First-principles data

With optB88-vdW+U, we obtain for rhombohedral SrBiFeTiO$_{6}$ in R3, #146 (remark: not the ground state) a net spin moment of 0.50 μ_B/atom.

Calculations on rocksaline MgMoN$_{2}$ (under biaxial strain of +3% in the (0001) plane) with GW (G0W0@PBEsol) yield a calculated E$_{g}$ of 0.73 eV.

Calculations on Sc4PdPt2Ga in R-3m (-1.5% uniaxial strain along [0001]) with SevenNet-0 (machine-learned potential) yield an average volume per atom of 18.3 Å³/atom.

Calculations on monoclinic V$_{2}$Sn$_{2}$S$_{5}$Se$_{3}$ in Pm, #6 with rev-vdW-DF2 yield a calculated E$_{g}$ of 0.00 eV.

With DFT-PBEsol, we obtain for GaHfZr2N4 in P2/m a minimum optical phonon frequency ω$_{min}$ at the Γ point (imaginary modes negative) of 105.0 cm-1.

With DFT-HSE06, we obtain for tetragonal BaAlGeF in P4/nmm, #129 a calculated E$_{g}$ of 0.00 eV.

With DFT-PBEsol, we obtain for BaLa2O4 in Cmcm (-0.75% uniaxial strain along [100]) an average volume per atom of 17.8 Å³/atom.

Calculations on SnSbAs2 in R3m with DFT-HSE06 yield a calculated E$_{g}$ of 0.00 eV.